DFT results

Compound; Space group; Method; Mean distance from Sn to its 4 nearest neighbours [Å]
Ge2SnN4; Cc; PBE; 2.032
monoclinic Sn2Si3Ge5; #5; r2SCAN; 2.629